First-principles data

Task: estimate the r2SCAN+rVV10 result for a hexagonal InPb2Bi(20-23) slab (P-6m2).
Answer: surface formation energy 0.42 J/m^2

Task: estimate the r2SCAN result for orthorhombic Si4ON4 (Pmc2_1).
Answer: total magnetic moment per atom 0.00 Bohr magnetons per atom